crystal & symmetry & method & result \\
\hline
HfPtPdZn & I$\bar{4}$m2 & PET-OMAD-S (machine-learned potential) & Hill shear modulus 44.44 GPa; polycrystalline Young's modulus (Hill) 122.8 GPa; C11 184.1 GPa; C12 160.8 GPa; C13 165.2 GPa; C33 235.8 GPa \\
InGa$_{4}$As$_{2}$N$_{2}$Sb & Cm & PET-OMAD-S (machine-learned potential) & Hill shear modulus 40.35 GPa; polycrystalline Young's modulus (Hill) 103.8 GPa; highest Γ-point phonon frequency of the simulation cell 555.9 cm⁻¹; excess enthalpy over a mechanical mixture of Cm InGa$_{4}$As$_{4}$Sb and Cm InGa$_{4}$N$_{4}$Sb 74.95 meV/atom; Poisson's ratio from the Hill-averaged bulk and shear moduli 0.286; longitudinal wave velocity of the polycrystalline aggregate 4.747 km/s \\
PrRhSi & P4/nmm & PET-OMat-S (machine-learned potential) & Hill shear modulus 41.42 GPa; polycrystalline Young's modulus (Hill) 99.34 GPa; C11 172.7 GPa; C12 66.30 GPa; C13 39.55 GPa; C33 35.68 GPa \\
BaMgAg$_{2}$Si & I$\bar{4}$m2 & PET-MAD-S 1.6 (machine-learned potential) & Hill shear modulus 22.95 GPa; polycrystalline Young's modulus (Hill) 60.16 GPa; C11 94.04 GPa; C12 23.65 GPa; C13 40.93 GPa; C33 77.40 GPa \\
Mg$_{3}$CdSe$_{4}$ & P$\bar{4}$3m & PET-OMAD-S (machine-learned potential) & Hill shear modulus 12.30 GPa; polycrystalline Young's modulus (Hill) 33.93 GPa; highest Γ-point phonon frequency of the simulation cell 288.3 cm⁻¹; excess enthalpy over a mechanical mixture of F$\bar{4}$3m MgSe and F$\bar{4}$3m CdSe 2.000 meV/atom; Poisson's ratio from the Hill-averaged bulk and shear moduli 0.379; longitudinal wave velocity of the polycrystalline aggregate 4.018 km/s \\
SrGaAlTe4 & P4/nbm & PET-OMat-S+D3(BJ) (machine-learned potential) & Hill shear modulus 16.83 GPa; polycrystalline Young's modulus (Hill) 41.91 GPa; C11 40.36 GPa; C12 20.20 GPa; C13 15.52 GPa; C33 67.42 GPa \\
Mg3ScGaO6 & R3m & MACE-MPA-0 (machine-learned potential) & Hill shear modulus 55.57 GPa; polycrystalline Young's modulus (Hill) 147.3 GPa; C11 219.5 GPa; C12 117.1 GPa; C13 93.77 GPa; C33 218.2 GPa \\
Ti$_{4}$BN$_{3}$ & Pm$\bar{3}$m & PET-MAD-S 1.6 (machine-learned potential) & Hill shear modulus 175.0 GPa; polycrystalline Young's modulus (Hill) 426.4 GPa; C11 540.8 GPa; C12 107.9 GPa; C44 151.8 GPa; Poisson's ratio from the Hill-averaged bulk and shear moduli 0.218 \\
CsCaCO$_{3}$F & P$\bar{6}$m2 & DFT (PBEsol) & Hill shear modulus 20.62 GPa; polycrystalline Young's modulus (Hill) 54.78 GPa; C11 82.03 GPa; C12 35.83 GPa; C13 39.26 GPa \\
Ti$_{7}$InN$_{2}$ & Fm$\bar{3}$m & SevenNet-0 (machine-learned potential) & Hill shear modulus 51.81 GPa; polycrystalline Young's modulus (Hill) 138.5 GPa; C11 211.8 GPa; C12 106.2 GPa; C44 51.16 GPa; Poisson's ratio from the Hill-averaged bulk and shear moduli 0.337 \\
BeCd$_{2}$Zn$_{2}$Se$_{5}$ & Imm2 & PET-MAD-S 1.6 (machine-learned potential) & Hill shear modulus 25.12 GPa; polycrystalline Young's modulus (Hill) 65.80 GPa; Poisson's ratio from the Hill-averaged bulk and shear moduli 0.310; longitudinal wave velocity of the polycrystalline aggregate 4.146 km/s; transverse elastic wave velocity in the polycrystal 2.176 km/s; elastic Debye temperature θ$_{D}$ 252.0 K \\
Cs$_{2}$SrSnTe$_{4}$ & I$\bar{4}$2m & PET-MAD-S 1.6 (machine-learned potential) & Hill shear modulus 5.77 GPa; polycrystalline Young's modulus (Hill) 15.32 GPa; C11 26.60 GPa; C12 5.34 GPa; C13 8.87 GPa; C33 36.66 GPa \\
Fe$_{2}$Pd$_{4}$CuPt & Cmmm & MACE-MPA-0 (machine-learned potential) & Hill shear modulus 69.82 GPa; polycrystalline Young's modulus (Hill) 185.4 GPa; highest Γ-point phonon frequency of the simulation cell 231.0 cm⁻¹; excess enthalpy over a mechanical mixture of I4/mmm FePd$_{2}$Cu and I4/mmm FePd$_{2}$Pt 8.283 meV/atom; Poisson's ratio from the Hill-averaged bulk and shear moduli 0.328; longitudinal wave velocity of the polycrystalline aggregate 4.878 km/s \\
Al3BN2P2 & Cm & PET-OMat-S (machine-learned potential) & Hill shear modulus 73.54 GPa; polycrystalline Young's modulus (Hill) 186.0 GPa; Poisson's ratio from the Hill-averaged bulk and shear moduli 0.265; empirically predicted hardness H$_{V}$ 11.11 GPa; longitudinal wave velocity of the polycrystalline aggregate 9.005 km/s; transverse elastic wave velocity in the polycrystal 5.094 km/s \\
Mo$_{2}$Co$_{3}$Ag & P$\bar{6}$m2 & MACE-MPA-0 (machine-learned potential) & Hill shear modulus 46.94 GPa; polycrystalline Young's modulus (Hill) 129.4 GPa; C11 258.2 GPa; C12 179.7 GPa; C13 117.9 GPa; C33 259.6 GPa \\
Cd$_{4}$Zn$_{2}$S$_{3}$Se$_{3}$ & P3m1 & MACE-MPA-0 (machine-learned potential) & Hill shear modulus 16.51 GPa; polycrystalline Young's modulus (Hill) 44.48 GPa; C11 69.02 GPa; C12 39.22 GPa; C13 31.71 GPa; C33 93.08 GPa \\